Calculated properties

Q: What does GGA-PBEsol give for a single adatom of Al at a step of type A (square microfacet) on Ag(111) (remark: the same calculation in r2SCAN+rVV10 missed its lab check on barriers; the adatom is metastable, as it's lower once it enters or rearranges the surface)?
A: The hopping barrier on the upper terrace is 0.062 eV, the hopping barrier along the step's foot is 0.441 eV, the barrier for descending the step by a hop, from its upper edge is 0.418 eV, the Ehrlich-Schwoebel barrier by a hop (descent saddle less terrace saddle) is 0.359 eV, the barrier for descending the step by exchange, from its upper edge is 0.016 eV and the Ehrlich-Schwoebel barrier by exchange (descent saddle less terrace saddle) is -0.043 eV.